crystal & symmetry & theory & remark & BSeS–BTeS mixing energy (P$\bar{1}$ endmembers as reference) [meV per atom] \\
\hline
triclinic ordered BTe$_{0.75}$Se$_{0.25}$S & P1 & rVV10 & doubtful: the cell and its end members may not have kept one structure & 1.605 \\